At the HSE12s level, a neutral Sr vacancy in SrY3Zn4 (P4/mmm) (32-atom cell) shows an average DOS within approximately ±0.4 eV of the Fermi level of 0.647 states/eV per atom.
At the r2SCAN level, Nb substituting for Ta (site 1 of 3) in TiTaC2 (P4mm) (1 in 12) shows an average DOS within approximately ±0.4 eV of the Fermi level of 0.272 states/eV per atom.
At the HSE06 level, a substitutional Ir impurity at the W site (Ir(W)) in tungsten monoboride (WB) (No. 15) (1 out of 14) shows an average DOS within approximately ±0.4 eV of the Fermi level of 0.300 states/eV per atom.
According to HISS, a neutral missing Zr atom (v(Zr)) in CoScSi₂Zr (No. 12) (30-atom host supercell) has an average DOS within approximately ±0.4 eV of the Fermi level of 0.314 states/eV per atom.
At the rev-vdW-DF2 level, As₂AuTi₆ (No. 157) shows an average DOS within approximately ±0.4 eV of the Fermi level of 0.813 states/eV per atom.
At the r2SCAN+SOC level, a substitutional Ni impurity at the Au site (Ni(Au)) in AuCIrY₂ (No. 123) (Ni doping level: 25%) shows an average DOS within approximately ±0.4 eV of the Fermi level of 0.371 states/eV per atom.
According to r2SCAN+D3(BJ), Ga₂S₂Se (No. 12) has an average DOS within approximately ±0.4 eV of the Fermi level of 0.177 states/eV per atom.
According to PBEsol, a neutral missing Si atom (v(Si)) in magnesium silicide (Mg₂Si) (No. 129) (24-atom host supercell) (remark: doubtful) has an average DOS within approximately ±0.4 eV of the Fermi level of 0.281 states/eV per atom.
At the BEEF-vdW level, a substitutional Se impurity at the S site (Se(S)) (5-fold site) in In₃S₄ (No. 2) (1 out of 20) (remark: doubtful: the cells may differ in a second way, such as a distortion that only some of them made, so their differences needn't come from the stated change) shows an average DOS within approximately ±0.4 eV of the Fermi level of 0.203 states/eV per atom.
At the HSE06+D3(BJ) level, a substitutional Sb impurity at the S site (Sb(S)) (site 1 of 4) in MoNb₂S₈V (No. 187) (Sb doping level: 3.12%) shows an average DOS within approximately ±0.4 eV of the Fermi level of 0.182 states/eV per atom, a spin polarization ratio near the Fermi energy of -20.46 %, a cell spin magnetic moment of 7.528 Bohr magnetons and a largest on-site spin moment of 1.062 Bohr magnetons.
According to HSE06, Ni3Sb (I4/mmm) has an average DOS within approximately ±0.4 eV of the Fermi level of 0.363 states/eV per atom.
At the PBEsol level, a neutral Sc-on-Ni antisite (Sc(Ni)) in MgNiSc₂ (No. 123) (32-atom host supercell) shows an average DOS within approximately ±0.4 eV of the Fermi level of 0.930 states/eV per atom.
At the HSE06 level, a neutral Ga-on-Al antisite (Ga(Al)) in AlGaRu₄Sc₂ (No. 123) (32-atom host supercell) shows an average DOS within approximately ±0.4 eV of the Fermi level of 0.731 states/eV per atom.
According to HSE06, a neutral Al-on-Pd antisite (Al(Pd)) (site 3 of 4) in AlPd₉Zr₂ (No. 123) (24-atom host supercell) has an average DOS within approximately ±0.4 eV of the Fermi level of 0.324 states/eV per atom.
According to PBEsol, a neutral Pb vacancy in Zr6Pb2O (P4/mnc) (36-atom cell) has an average DOS within approximately ±0.4 eV of the Fermi level of 0.842 states/eV per atom.
At the TM level, a substitutional Ge impurity at the Sb site (Ge(Sb)) in Ba₆PtSb₂ (No. 157) (1 out of 6) shows an average DOS within approximately ±0.4 eV of the Fermi level of 0.919 states/eV per atom.
At the PBEsol level, In substituting for Sn in Ti2NbSn (Fm-3m) (1 in 8) shows an average DOS within approximately ±0.4 eV of the Fermi level of 0.788 states/eV per atom.
At the MGGAC level, a neutral missing Al atom (v(Al)) (4-fold site) in Al₃SiSr (No. 107) (45-atom host supercell) shows an average DOS within approximately ±0.4 eV of the Fermi level of 0.285 states/eV per atom.
At the r2SCAN+rVV10 level, a substitutional In impurity at the Al site (In(Al)) in L21 AlCo₂Ti (1 out of 8) shows an average DOS within approximately ±0.4 eV of the Fermi level of 0.362 states/eV per atom, a spin polarization ratio near the Fermi energy of 76.37 %, a cell spin magnetic moment of 8.005 Bohr magnetons and a largest on-site spin moment of 0.908 Bohr magnetons.
At the LDA level, a neutral missing O atom (v(O)) in O₆PtRa₂Sc (No. 225) (40-atom host supercell) shows an average DOS within approximately ±0.4 eV of the Fermi level of 0.543 states/eV per atom.
At the HSE12s level, Pd5SnSi (P4/mmm) shows an average DOS within approximately ±0.4 eV of the Fermi level of 0.169 states/eV per atom.
According to r2SCAN, a neutral Ru-on-Al antisite (10-fold site) in RuPtAl4 (R-3m) (24-atom cell) has an average DOS within approximately ±0.4 eV of the Fermi level of 0.531 states/eV per atom.
At the PBEsol level, a substitutional W impurity at the Nb site (W(Nb)) (14-fold site) in Nb₈V (No. 139) (W doping level: 4.17%) shows an average DOS within approximately ±0.4 eV of the Fermi level of 1.373 states/eV per atom.
According to r2SCAN, La₃Pd₄Zn₄ (No. 12) has an average DOS within approximately ±0.4 eV of the Fermi level of 0.520 states/eV per atom.
At the LDA level, C₃HfTaV (No. 156) shows an average DOS within approximately ±0.4 eV of the Fermi level of 0.326 states/eV per atom.
According to AM05, Pt₂Si₃ (No. 194) has an average DOS within approximately ±0.4 eV of the Fermi level of 0.294 states/eV per atom.
According to MS0, Au substituting for Mo in beta-MoB (Cmcm) (12.5% Au) has an average DOS within approximately ±0.4 eV of the Fermi level of 0.396 states/eV per atom.
At the PBEsol level, a substitutional Ta impurity at the Ti site (Ta(Ti)) in Co₂PdSb₄Ti₈ (No. 5) (1 out of 16) shows an average DOS within approximately ±0.4 eV of the Fermi level of 0.930 states/eV per atom.
At the r2SCAN level, Zr6NiSi5 (Amm2) (middle pair) shows an average DOS within approximately ±0.4 eV of the Fermi level of 0.541 states/eV per atom.
According to r2SCAN, a substitutional Zn impurity at the Al site (Zn(Al)) in AlCa₂Ga (No. 63) (1 out of 8) has an average DOS within approximately ±0.4 eV of the Fermi level of 0.545 states/eV per atom.
At the AM05 level, a neutral missing Pd atom (v(Pd)) (next to 8 Pd and 4 Sc) in MgPd₆Sc (No. 123) (32-atom host supercell) shows an average DOS within approximately ±0.4 eV of the Fermi level of 0.794 states/eV per atom.
At the HSE06 level, a substitutional As impurity at the P site (As(P)) in BaIr₈P₄ (No. 2) (1 out of 8) shows an average DOS within approximately ±0.4 eV of the Fermi level of 0.291 states/eV per atom.